DFT results

TiTa₁₀Nb₃C₇ (P3) by r²SCAN -> net magnetic moment 0.0 μB/atom
Zr(SeO₃)₂ (P2₁/c) by DD-r²SCANH with spin-orbit coupling -> calculated band gap 6.5 eV
MgCrRhS₄ (Imma), (0 0 1) facet by r²SCAN (remark: may be polar) -> surface energy 1.0 J/m2
MgSb₂ (Immm) by G0W0@r²SCAN -> lifetime of electrons at 2 eV by G0W0 9.9 fs, inelastic mean free path of electrons at 2 eV by G0W0 8.5 nm, inelastic mean free path of electrons at 5 eV by G0W0 2.5 nm, lifetime of holes at 2 eV by G0W0 7.2 fs, inelastic mean free path of holes at 2 eV by G0W0 5.3 nm